Calculated properties

compound; symmetry; functional; resistivity times mean free path along worst axis [×10⁻¹⁶ Ω m²]
LaFeRu; Imma; r²SCAN; 25.3